Simulation summary

Sb2STe2 (R3m) by PBEsol+D3(BJ) (remark: without LO-TO splitting) => highest optical phonon frequency at Γ 212 cm^-1
rock salt BaSe (Fm-3m) by r²SCAN => Tm 2263 K [experiment: melting point 2053 K (phase diagram)]
WVO4 (P-421m) by PBE => volumetric mass density 7.779 g/cm³, mean NN distance 1.932 Å, length of lattice vector a 4.751 Å, lattice constant c 5.652 Å, mean V-site bond distance (CN = 6) 1.984 Å
Sr2CaTi2O7 (I4mm) by revPBE => calculated minimum direct band gap 2.200 eV